Computed values

Experiment gives BaCu2S2 (Pnma) a band gap of 2.3 eV (α). r2SCAN meta-GGA predicts that BaCu2S2 (Pnma) has a calculated smallest direct gap of 1.343 eV.
r2SCAN meta-GGA predicts that the (100) surface of Na4InBr5 (I4/m) (14.4 Å film) has a calculated smallest direct gap of 2.655 eV.
optB88-vdW gives Br2 Pt1 Se2 (C2/m) a calculated smallest direct gap of 0.940 eV.
EV93 gives the (11-20) surface of CaCu2S2 (P-3m1) (11.5 Å film) a calculated smallest direct gap of 1.279 eV.
HISS gives a 2D sheet of H2 O6 P2 Zr1 (P-3) (1-layer) a calculated smallest direct gap of 7.601 eV and a hole mass (harmonic mean over directions) of 5.065 m_e.
HSE06 hybrid DFT gives the Br2 O1 Rb4(100) surface (I4/mmm) (t<sub>film</sub> = 5.4 Å) a calculated smallest direct gap of 1.894 eV.
HSE06 hybrid DFT gives the Ag1 Co1 H6 K2(11-20) surface (P-3m1) (t<sub>film</sub> = 8.4 Å) a calculated smallest direct gap of 2.995 eV.
HSE06 hybrid DFT predicts that the Br1 Cl1 H1 Tl1(010) surface (Cm) (t<sub>film</sub> = 7.5 Å) has a calculated smallest direct gap of 4.262 eV.